Calculated properties

gas-phase reaction LaCl2(NCO) → LaCl2 + NCO by PBE0-D3(BJ) (remark: not checked against measurements) -> bond dissociation enthalpy at 298 K 503.2 kJ/mol, reaction entropy at 298 K and 1 bar 146 J/(mol K)
amorphous In-Ga-Zn oxide (In:Ga:Zn = 2:1:3), Zn atom (neighbours O at 1.89, 1.94 and 1.96 Å; nearest metal In at 2.97 Å; 1.82 Å from the defect) at an O vacancy (charge +1; the missing O was bonded to 2 In and 2 Zn; nearest metals In at 1.8 Å, Zn at 1.8 Å, Zn at 2.4 Å, In at 2.4 Å and Zn at 3.7 Å) by r²SCAN (remark: not checked against measurements; a learned potential made the glass; it may ionize in a larger cell; the isotropic part lacks core polarization; this form is never the stable one in HSE06) -> isotropic ⁶⁷Zn hyperfine coupling 70.3 MHz, principal ⁶⁷Zn hyperfine value (smallest in size) 61.6 MHz, principal ⁶⁷Zn hyperfine value (middle in size) 63.6 MHz, principal ⁶⁷Zn hyperfine value (largest in size) 85.9 MHz
CHCCHCO adsorbed on Si-terminated CoSi2(111) by rev-vdW-DF2 -> shortest bond from adsorbate C to surface Si 1.87 Å, shortest bond from adsorbate C to surface Co 2.01 Å, shortest bond from adsorbate O to surface Si 1.73 Å, C-H bond length within the adsorbate 1.10 Å, longest C-C bond length within the adsorbate 1.45 Å, C-O bond length within the adsorbate 1.38 Å
an O vacancy in a stack of amorphous Al2O3 between TiN(001) electrodes with 5.2 more O per nm², 9.3 Å from the electrode's outer plane at interface 2, in the amorphous Al2O3, at a site bonded to 4 Al, 8.6×10¹³ per cm² by LAK (remark: one site in one model) -> charge state at the electrode's Fermi level 2 e, number of Bader electrons that the electrode gains from the defect 0.72
gaseous MoBr2(CO)3⁻, doublet, anion of: dibromotricarbonylmolybdenum by ωB97X-D3(BJ) -> Hirshfeld charge on the Mo atom 0.29 e, least positive Hirshfeld charge on one Br atom -0.40 e, most positive Hirshfeld charge on one Br atom -0.37 e, least positive Hirshfeld charge on one carbonyl ligand -0.19 e, most positive Hirshfeld charge on one carbonyl ligand -0.16 e, Hirshfeld spin population on the Mo atom 0.55
complexation equilibrium [Zn(H2O)6]²⁺ + C2H2N3⁻ ⇌ [Zn(C2H2N3)(H2O)5]⁺ + H2O in water, ligand, in any protonation state: 1,2,4-triazole by ωB97M-V/SMD//B3LYP-D4 with 12 explicit outer waters plus a DLPNO-CCSD(T) correction found without them (remark: the same calculation in ωB97M-V/SMD missed its lab check; the method's mean absolute error on like measurements is 2.3 log units) -> log10 of the binding constant at 25 °C 4.9
SiO2(101) (α-cristobalite, 4.9 single silanols/nm²), cell's unreacted O-H bonds (5, held in place) around the step O-H* + SiH3(NiPr2) → O-SiH3* + HNiPr2, slab model with a cell area of 1.6 nm² by PBEsol Born charges (remark: not checked against measurements; rough, from few k-points) -> summed infrared intensity of their stretches (before the step, field normal to the surface) 34 km/mol
rhombohedral BaTiO3, La_Ti by r²SCAN -> unpaired electrons (charge 0) 1, unpaired electrons (charge -1) 0.0
Pd2Tl [Pnma], at the r2SCAN equilibrium geometry, lattice constants ordered b < a < c by r²SCAN+SOC -> product ρλ of resistivity and mean free path (constant mean free path, along a) 33.0 ×10⁻¹⁶ Ω m², product ρλ of resistivity and mean free path (constant mean free path, along b) 13.0 ×10⁻¹⁶ Ω m², product ρλ of resistivity and mean free path (constant mean free path, along c) 10.9 ×10⁻¹⁶ Ω m², product ρλ of resistivity and mean free path (constant mean free path, from the conductivity's mean over directions) 15.1 ×10⁻¹⁶ Ω m²
dissociative attachment of a free electron to SiHClI2 (gas phase, products SiHI2⁻ and Cl) by B2GP-PLYP-D3(BJ)//ωB97X-D3(BJ) (remark: not checked against measurements) -> thermochemical threshold energy at 0 K 1.70 eV
aqueous cleavage of the Si-N bond of Si(NH2)2(OH)-NHSiH3 (a cluster model of silicon nitride) by water (helped by acetic acid), microsolvated by 3 extra waters, 1 mol/L etchant, associative route by r²SCAN-D4/SMD//B3LYP-D4 (remark: this method missed its lab check) -> Gibbs energy of the reactant complex relative to the separated reactants (25 °C) -4.3 kJ/mol, Gibbs energy of the first transition state relative to the separated reactants (Si-O forms, 25 °C) 14.1 kJ/mol, Gibbs energy of the first intermediate relative to the separated reactants (adduct, 25 °C) 2.1 kJ/mol, Gibbs energy of the second intermediate relative to the separated reactants (adduct, 25 °C) -12.0 kJ/mol, Gibbs energy of the third transition state relative to the separated reactants (2 H transfers, 25 °C) -14.6 kJ/mol, Gibbs energy of the third intermediate relative to the separated reactants (adduct, 25 °C) -51.3 kJ/mol
W2C [P-31m], H migration by the interstitial mechanism, no tunneling, in the slowest direction, along [001] by PBEsol + harmonic transition-state theory on rescaled r²SCAN geometries and vibrations (remark: not checked against measurements; most of the impurity would be trapped at vacancies, so a measured diffusivity would be lower; reaching this path from the most stable site may cost more) -> log10 of the diffusivity in m²/s (100 °C) -21.1, log10 of the diffusivity in m²/s (400 °C) -14.6, log10 of the diffusivity in m²/s (800 °C) -11.7, activation energy of diffusion (Arrhenius slope at 400 °C) 1.06 eV, log10 of the diffusion prefactor D0 in m²/s (400 °C) -6.6